PBEsol + Boltzmann transport run on face-centred cubic iridium (100) surface beneath a thin melt-quenched tantalum layer, 26 atoms/nm² layer, averaged over 2 samples, 118 Å² surface cell (remark: the same calculation in r2SCAN missed its lab check; a learned potential made the layer; so thin a layer can crystallize, which makes the result depend on the cell; the samples are probably one ordered structure) finished: degree of diffuse electron scattering, 1 - p (0 when purely specular) = 0.584, (ρ_film − ρ0)·t/2 for a thick film with two identical surfaces = 4.29 μΩ cm nm
DFT-HSE06 run on rutile GeO2 in P42/mnm, C on Ge's site finished: luminescence band width at room temperature for capture of an electron by the defect with charge +1 = 0.77 eV
PBEsol ΔSCF on r²SCAN+rVV10 geometries run on clean W(110), surface W atom (bonded to H and 10 W, and to C of the adsorbate; level with the adsorbate-free surface's top heavy atom; one of 3 alike) beside intact adsorbed Ru(EtCp)2, areal coverage of 0.88 per square nanometer (remark: its lab check passed, but had no case like this; partly dissociated, with a bond stretched by over 18%) finished: Fermi-referenced W 4f7/2 XPS binding energy calibrated to a single measured peak = 31.28 eV, XPS chemical shift of W 4f7/2 from the substrate component = -0.11 eV
ωB97M-V//ωB97X-D3(BJ) run on gas-phase dissociative electron attachment e⁻ + GaMe3(C2H4) → GaMe2(C2H4) + CH3⁻ (remark: not checked against measurements) finished: thermochemical threshold Eth(0 K) = 2.71 eV